| Formula | System | Theory | Perpendicular kinetic energy E⊥ of Si(NH2) at 5.1 fs [eV] | Perpendicular kinetic energy E⊥ of Si(NH2) at 10.35 fs [eV] | Perpendicular kinetic energy E⊥ of Si(NH2) at 16.9 fs [eV] | Perpendicular kinetic energy E⊥ of Si(NH2) at 24.75 fs [eV] | Perpendicular kinetic energy E⊥ of Si(NH2) at 33.48 fs [eV] | Perpendicular kinetic energy E⊥ of Si(NH2) at 43.61 fs [eV] |
|---|---|---|---|---|---|---|---|---|
| rearranged form of α-cristobalite SiO2(101) with NH2 | recoil ejection of Si(NH2) from the surface, kick along the outward normal to the group Si(NH2) as a whole, which has 3 Si-O bonds to the surface and whose Si lies 2.35 Å below the highest atom, 1.63 nm² cell at 0 K, one trajectory after a recoil of 25.7 eV | r2SCAN molecular dynamics | 22.63 | 17.04 | 11.39 | 8.17 | 6.50 | 5.17 |